Calculated properties

compound  case  theory  remark  lg(k/s⁻¹) for the reaction starting from the adsorbed state, 250 °C
OH-terminated amorphous SiO₂ (4.1 OH nm⁻²)  reaction O-[C3H9Si]* + Hf(NO3)4 → O-Hf(NO3)3* + [C3H9Si]NO3 at a full inhibitor layer of (dimethylamino)trimethylsilane (bound by SiMe3(NMe2) + H* → SiC3H9* + C2H7N; 2.8 per nm²), less one molecule per cell,, A = 1.45 nm², P = 10 Pa  transition-state theory on rev-vdW-DF2//r²SCAN+rVV10  not checked against measurements; one patch of a glass that a learned potential made; the slab has a lower form; with estimated vibrations  -6.8